Calculated properties

rev-vdW-DF2 predicts that Ir(CO)₃ adsorbed on the Ir (100) facet has a Bader charge on the adsorbate (net) of -0.23 e, a work function shift on adsorption at 1 adsorbate per 1.19 nm² of 0.24 eV and an upper end of the adsorbate's harmonic vibrational spectrum of 2024 1/cm.